Calculated properties

LaY2GaO6 in Cc
functional: r2SCAN
net magnetic moment μ: 0.00 μB/atom

GdZnAlGe2 in P3m1
functional: r2SCAN
net magnetic moment μ: 0.00 μB/atom

LaSeI in R-3m
functional: HSEsol
net magnetic moment μ: 0.00 μB/atom

NaHoF4 in P4/mmm
functional: r²SCAN+rVV10
remark: 4f moments left out
net magnetic moment μ: 0.00 μB/atom

MnOs in P63/mmc
functional: r2SCAN
net magnetic moment μ: 0.00 μB/atom

CoFe3O6 in Cm
functional: r²SCAN+U
net magnetic moment μ: 0.10 μB/atom

CuIn3SnP4 in R3m
functional: r²SCAN+rVV10
net magnetic moment μ: 0.00 μB/atom

ZnIr2Te2Se2 in I41md
functional: r2SCAN
net magnetic moment μ: 0.00 μB/atom

KCaCl3 in Cmcm
functional: r2SCAN
net magnetic moment μ: 0.00 μB/atom

BaRhF7 in P-1
functional: r2SCAN
remark: the magnetic order is undecided
net magnetic moment μ: 0.00 μB/atom

CrGeWO6 in P42nm
functional: PBE
net magnetic moment μ: 0.00 μB/atom

Li2PdBi2 in P21/c
functional: r2SCAN
net magnetic moment μ: 0.00 μB/atom

YMoI4Br2 in C2
functional: r²SCAN+rVV10
remark: the magnetic order is undecided
net magnetic moment μ: 0.38 μB/atom

Co3InPbSn in P6/mmm
functional: r2SCAN
net magnetic moment μ: 0.00 μB/atom

UAu2Bi7 in C2/m
functional: r2SCAN
net magnetic moment μ: 0.00 μB/atom

Rb2La4O7 in R3m
functional: r2SCAN
net magnetic moment μ: 0.00 μB/atom

LiCa2P in P63/mmc
functional: PBE
net magnetic moment μ: 0.00 μB/atom

RbCu2S2 in I4/m
functional: r2SCAN
net magnetic moment μ: 0.00 μB/atom

CoFeCrO4 in Imma
functional: r²SCAN+U
net magnetic moment μ: 0.14 μB/atom
experimental value: CoFeCrO4 (spinel, Fd-3m): saturation moment per atom = 0.143 μB (4 K)

Cs2HgBr2Cl2 in I4/mmm
functional: r²SCAN+rVV10
net magnetic moment μ: 0.00 μB/atom

KPrO2 in R-3m
functional: r²SCAN+rVV10
remark: 4f moments left out
net magnetic moment μ: 0.00 μB/atom

Pd6InPb in Fm-3m
functional: r2SCAN
net magnetic moment μ: 0.00 μB/atom

Ca2AuBi in Fm-3m
functional: r2SCAN
net magnetic moment μ: 0.00 μB/atom

Ba3Si2O7 in R3m
functional: HSE06
net magnetic moment μ: 0.00 μB/atom

LiNi3O4 in Immm
functional: r2SCAN
net magnetic moment μ: 0.12 μB/atom

alpha-quartz-type BeF2
functional: r2SCAN
net magnetic moment μ: 0.00 μB/atom

V3O5(OH) in Cm
functional: r²SCAN+U+rVV10
net magnetic moment μ: 0.40 μB/atom

Cd3AsI3 in Cm
functional: r²SCAN+rVV10
net magnetic moment μ: 0.00 μB/atom

K3Ti2F9 in Cm
functional: r²SCAN+U
net magnetic moment μ: 0.00 μB/atom

LiBe2O2F in Cmc21
functional: HSE06
net magnetic moment μ: 0.00 μB/atom

Mo2Ni3Si Laves phase
functional: PBE
net magnetic moment μ: 0.00 μB/atom

ordered Sn0.5Ge0.5Se in Pmc21
functional: r²SCAN+rVV10
net magnetic moment μ: 0.00 μB/atom